DFT results

crystal  space group  system  theory  result
Ca2SnGeO6  #146  (0001)-oriented surface  r²SCAN  surface energy 0.94 J m⁻²
Mg2SbN  Cmcm  -  r²SCAN  net transport spin polarization along the majority-spin direction 0.00 %; minimum directional plasma frequency 1.32 eV; highest Drude plasma frequency along any direction 7.52 eV; resistivity × mean free path (ρλ) 17.6 10⁻¹⁶ Ω m²; ρ0λ along the optimal transport axis 10.3 10⁻¹⁶ Ω m²; ρ × λ (worst-case axis) 104.6 10⁻¹⁶ Ω m²
ZrNbC2  R-3m  -  r²SCAN  net magnetic moment μ 0.00 Bohr magnetons per atom
ZnBe2O3  Imm2  temperature: 300  HSE  lattice thermal conductivity along the c axis at room temperature (BTE, HSE06) 36.41 W/(m K)
CuGe2AsTe  #14  -  r²SCAN+rVV10  net magnetic moment μ 0.00 Bohr magnetons per atom
Sn3TeSe2  #62  temperature: 300  derived from AMSET without the carriers' screening of phonons (r²SCAN's bands fitted to HSE06's, with spin-orbit coupling), and from the phonons' Boltzmann equation (r²SCAN+rVV10)  n-type zT_max at 600 K with κ_lat extrapolated from 300 K 0.63
Mg2Hf2Te4IBr3  #156  -  r²SCAN+D4  volume per atom 30.6 Å³ per atom
LiAgAl2Se4  #82  -  HSE06+D3  E_form -0.97 eV atom⁻¹
La4O5Te  #164  -  r²SCAN  B0 103 GPa
LiRu2O4  #227  -  r²SCAN  calculated band gap Eg 0.42 eV
TlPbCuSiO4  #2  temperature: 300  Boltzmann equation in PET-MAD, on a structure that the potential relaxed and DFT didn't  orientationally averaged κph at room temperature from the BTE with MLIP force constants 0.54 W/(m K); MLIP-BTE lattice thermal conductivity κL in the best-conducting direction at room temperature 0.70 W/(m K); κL along the lowest-κ direction at room temperature (MLIP, BTE) 0.38 W/(m K); max-to-min anisotropy ratio of the phonon thermal conductivity at room temperature from BTE calculations with a machine-learned force field 1.81; average lattice thermal conductivity without isotope scattering at room temperature from the Boltzmann transport equation with a machine-learned interatomic potential 0.55 W/(m K); MLIP-BTE average phonon linewidth normalized by frequency at room temperature 5.54 %
CsDyBi2Se5  Pnma  -  r²SCAN+rVV10  volume per atom 31.5 Å³ per atom
Nb12Ge3Sb  #202  -  r²SCAN  net magnetic moment μ 0.00 Bohr magnetons per atom
YPaO4  #141  (213)-oriented surface  r²SCAN  surface energy 1.17 J m⁻²
K2SiS4  P-1  -  HSE  calculated Eg (direct) 3.74 eV
bismuth pyrotitanate (Bi2Ti2O7)  #76  (100)-oriented surface  r²SCAN  surface energy 0.67 J m⁻²
KFeSiO4  #4  -  r²SCAN+U+rVV10  B0 48 GPa
YCuSnSe3  #160  -  HSE  calculated Eg (direct) 1.15 eV
Ti4AlSiN2  Pmmn  pair: Al Si  a learned potential  energy cost of the most favorable two-atom site exchange from a machine learning interatomic potential, in cells relaxed by that potential and not by DFT -0.01 eV; ΔE of the lowest-energy other atomic arrangement vs. the reference crystal by machine-learning force field (minimal cells, or any cell if clearly more stable than the reference, MLFF-relaxed and not DFT-relaxed) -4 meV per atom
trifluorosulfonium tetrafluoroborate ((SF3)(BF4))  #146  -  HSE06+D3  calculated Eg (direct) 7.98 eV; volumetric mass density 1.76 g/cm³; ΔE vs. competing phases 16 meV per atom
Zn2I3Cl3  C2  (11-1) surface  r²SCAN  surface energy 0.15 J m⁻²
lunar caustic (AgNO3)  #19  -  r²SCAN+D3  wavenumber of the strongest IR band 1296 1/cm; integrated intensity of the strongest infrared band 1381 km/mol per formula unit; volume-normalized sum of all IR mode intensities 44.71 km/mol per Å³; relative contribution of the strongest band to the total infrared intensity 50 %; maximum phonon frequency ω_max at the Gamma point (no NAC) 1406 1/cm
Y5Bi2O6F9  #7  -  r²SCAN  E_form -3.63 eV atom⁻¹
CsGaSb4  #62  -  r²SCAN  B0 24 GPa
BaSrAuP  F-43m  -  r²SCAN+rVV10  net magnetic moment μ 0.00 Bohr magnetons per atom
Ba3Bi4  Fdd2  temperature: 600, bands: hse06, doping: 20  Boltzmann transport at a constant relaxation time (r²SCAN's bands fitted to HSE06's, with spin-orbit coupling)  thermopower at 600 K for electron doping of 10²⁰ cm⁻³ within the constant scattering time approximation -141 uV/K; electron m*_cond at n = 10²⁰ cm⁻³ and 600 K 0.52 mₑ; Nv*K* for electrons (n = 10²⁰ cm⁻³, T = 600 K) 1.3; (S²σ)_max for electron doping (CRTA, τ = 10 fs, T = 600 K) 16.4 μW/(cm K²); doping-optimised n-type power factor along the most favourable axis at 600 K for a 10 fs scattering time 19.1 μW/(cm K²); thermoelectric power factor (PF) anisotropy ratio, best/worst axis, with electron doping optimized for the best axis (T = 600 K) 1.6
Y4BiO4Te  #123  -  r²SCAN  net magnetic moment μ 0.00 Bohr magnetons per atom
VCoB  #189  -  GGA-PBEsol  volume per atom 9.2 Å³ per atom
Rb2GeH2  P-1  -  r²SCAN  volume per atom 36.5 Å³ per atom
ScTaIr2Sb2  #122  -  r²SCAN  volumetric mass density 11.64 g/cm³; ΔE vs. competing phases -113 meV per atom; atomization energy per atom 6.13 eV atom⁻¹
Cu4Ge2HI4Br  P3m1  -  HSE06+D3  calculated band gap Eg 1.01 eV
Rb7Th2Se8  P-1  -  r²SCAN  volumetric mass density 4.24 g/cm³; ΔE vs. competing phases 45 meV per atom; atomization energy per atom 3.80 eV atom⁻¹